LuTaSe4 [C2/c] was studied in GGA-PBEsol, where its transverse speed of sound in a polycrystal equals 1.973 km/s and its elastic Debye temperature equals 230.0 K.
Within GGA-PBEsol, InAlO2 [Pna21] is found to have a transverse speed of sound in a polycrystal of 2.546 km/s and an elastic Debye temperature of 331.9 K.